Computed values

formula; space group; case; theory; surface energy [J/m²]
Ca2Sb2S5; P21/c; (100)-oriented surface, terminated by S over Ca; r²SCAN+rVV10; 0.43
Rh2FeSn; I4/mmm; (112)-oriented surface, terminated by Rh2FeSn over Rh2FeSn; r2SCAN; 1.47
PrCoGa; Pnma; (100)-oriented surface, terminated by Pr over Co; r2SCAN; 1.35
FeNi3; P63/mmc; (0001)-oriented surface, terminated by FeNi3 over FeNi3; r2SCAN; 2.20
Gd3CdAlS7; P63; (10-10)-oriented surface, terminated by half a plane of Cd over S; r2SCAN; 0.61
La2ZrS5; Pnma; (011)-oriented surface, terminated by La over S; r2SCAN; 0.62
Sr2BN2F; Pnma; (001) surface, ending in Sr over N; r2SCAN; 0.88
Na2Ti2Sb2O; I4/mmm; (103)-oriented surface, terminated by half a plane of Ti over Na; r2SCAN; 0.81
CaNi4Sn2; I4/mcm; (101) surface, ending in Ni over Sn; r2SCAN; 1.35
YRhGe2; Immm; (103)-oriented surface, terminated by YGe2 over 2 Ge; r2SCAN; 1.23
Mn; I-43m; (100) surface, ending in 2 Mn over 2 Mn and 4 Mn; r2SCAN; 1.63
H-type La2Si2O7; P-1; (100) surface, ending in O over Si, O, LaO, La, 6 O, LaSi, 2 Si and O; r2SCAN; 0.77
La2InBi5; Cmmm; (221) surface, ending in LaBi over InBi3; r²SCAN+rVV10; 0.57
B2 RhGa; Pm-3m; (100) surface, ending in half a plane of Ga over Rh; r2SCAN; 1.52
LuIr3B2; P6/mmm; (0001)-oriented surface, terminated by half a plane of Ir over LuB2; r2SCAN; 2.34
half-Heusler ScPdSb; -; (100)-oriented surface, terminated by half a plane of Pd over ScSb; r2SCAN; 1.26
Pt3Ga; I4/mcm; (110)-oriented surface, terminated by half a plane of Pt over Pt; r2SCAN; 2.06
HfCu2P2; P-3m1; (0001)-oriented surface, terminated by Cu over P; r2SCAN; 0.70
SrHg2; Imma; (101)-oriented surface, terminated by 2 Hg over Sr; r2SCAN; 0.76
Ca3Al2As4; C2/c; (110) surface, ending in Ca over As; r2SCAN; 0.84
Ca2RhZn3; R-3m; (0001) surface, ending in half a plane of Rh over Ca; r2SCAN; 1.00
Ca2ScHfBi4; P2/m; (100)-oriented surface, terminated by half a plane of CaSc over Bi; r²SCAN+rVV10; 1.13
chalcopyrite ZnGeP2; I-42d; (101)-oriented surface, terminated by half a plane of P over Zn, P and Ge; r2SCAN; 1.03
TiGeVO6; P42nm; (110)-oriented surface, terminated by 3 O over Ti2Ge2V2O6; r²SCAN+U; 0.81